| Crystal | System | Functional | Remark | IR intensity per cell with the field normal to the surface [km/mol] |
|---|---|---|---|---|
| hydroxylated (101) face of α-cristobalite SiO2 with 4.9 OH nm⁻² present as single silanols | band of the Hf-O stretch of O bonded to Hf and Mg (one mode per cell) at the reacting site after the step Mg-O-H* + Hf(NMe2)4 → Mg-O-Hf(NMe2)3* + HNMe2 (earlier: MgCp2 binds at O-H and loses Cp as CpH, then H2O replaces the grafted group's Cp with OH, releasing CpH), 1.6 nm² surface cell | rev-vdW-DF2 | not checked against measurements; the product may have lower forms | 240 |